Computed values

- monoclinic MoSn2S2Se4 (space group C2/m, #12): r²SCAN+rVV10 density of states within about 0.2 eV of the Fermi level 0.217 states/eV per atom, largest spin moment on one atom 1.681 μB
- cubic intermetallic PtLi7 (space group Fm-3m, #225), on the lattice of PtAg7: DFT-PBEsol density of states within about 0.2 eV of the Fermi level 0.369 states/eV per atom
- tetragonal barium cobalt zinc nitride (Ba2CoZnN) (space group P4/mmm, #123): SevenNet-l3i5 (machine-learned potential) (remark: without LO-TO splitting) highest zone-center phonon frequency 533 cm⁻¹
- monoclinic C10H24P2O4 (space group C2/m, #12), -2% uniaxial strain along [001]: RS-DDH calculated band gap 6.87 eV